Computed values

Q: What does r2SCAN + spin-orbit coupling give for Cd2Nb2O7 [Ima2]?
A: The valence spin splitting is 13 meV and the conduction spin splitting is 0.00 meV.

Task: estimate the r2SCAN + spin-orbit coupling result for Ga2HfMgO6 [R3].
Answer: valence spin splitting 42 meV and conduction spin splitting 0.00 meV

Q: What does r2SCAN + spin-orbit coupling give for AlCa11Sb9 [Iba2]?
A: The valence spin splitting is 0.00 meV and the conduction spin splitting is 1 meV.

Q: What does r2SCAN + spin-orbit coupling give for Cs2N12Zn [Pca21]?
A: The valence spin splitting is 2 meV and the conduction spin splitting is 0.00 meV.

Q: What does r2SCAN + spin-orbit coupling give for AlCuHg2S4 [I-4]?
A: The valence spin splitting is 1 meV, the valence spin splitting coefficient α is 0.13 eV Å and the conduction spin splitting is 0.00 meV.

Task: estimate the r2SCAN + spin-orbit coupling result for Cl4KMgRb [I4mm].
Answer: valence spin splitting 0.00 meV and conduction spin splitting 0.00 meV

Task: estimate the r2SCAN + spin-orbit coupling result for pyrite-type O2Sn [Pa-3].
Answer: valence spin splitting 0.00 meV, valence spin splitting coefficient α 0.00 eV Å, conduction spin splitting 0.00 meV and conduction spin splitting coefficient α 0.00 eV Å

Task: estimate the r2SCAN + spin-orbit coupling result for C18H18Br2N2 [P21/c].
Answer: valence spin splitting 0.00 meV, valence spin splitting coefficient α 0.00 eV Å, conduction spin splitting 0.00 meV and conduction spin splitting coefficient α 0.00 eV Å

Task: estimate the r2SCAN + spin-orbit coupling result for CaO4Sc2 [Fd-3m].
Answer: valence spin splitting 0.00 meV, valence spin splitting coefficient α 0.00 eV Å, conduction spin splitting 0.00 meV and conduction spin splitting coefficient α 0.00 eV Å

Task: estimate the r2SCAN + spin-orbit coupling result for C8H17NO8 [P-1].
Answer: valence spin splitting 0.00 meV, valence spin splitting coefficient α 0.00 eV Å, conduction spin splitting 0.00 meV and conduction spin splitting coefficient α 0.00 eV Å

Task: estimate the r2SCAN + spin-orbit coupling result for FK2ORb [P21/m].
Answer: valence spin splitting 0.00 meV, valence spin splitting coefficient α 0.00 eV Å, conduction spin splitting 0.00 meV and conduction spin splitting coefficient α 0.00 eV Å

Q: What does r2SCAN + spin-orbit coupling give for CLa2O5 [C2/c]?
A: The valence spin splitting is 0.00 meV, the valence spin splitting coefficient α is 0.00 eV Å, the conduction spin splitting is 0.00 meV and the conduction spin splitting coefficient α is 0.00 eV Å.

Task: estimate the r2SCAN + spin-orbit coupling result for BaCdF6Mg [Imma].
Answer: valence spin splitting 0.00 meV, valence spin splitting coefficient α 0.00 eV Å, conduction spin splitting 0.00 meV and conduction spin splitting coefficient α 0.00 eV Å

Task: estimate the r2SCAN + spin-orbit coupling result for Tl2Se5 [C2/m].
Answer: valence spin splitting 0.00 meV, valence spin splitting coefficient α 0.00 eV Å, conduction spin splitting 0.00 meV and conduction spin splitting coefficient α 0.00 eV Å

Task: estimate the r2SCAN + spin-orbit coupling result for As5AuSr8 [I-4].
Answer: valence spin splitting 60 meV, conduction spin splitting 230 meV and conduction spin splitting coefficient α 0.93 eV Å

Q: What does r2SCAN + spin-orbit coupling give for CeHN3Th [P3m1]?
A: The valence spin splitting is 39 meV and the conduction spin splitting is 36 meV.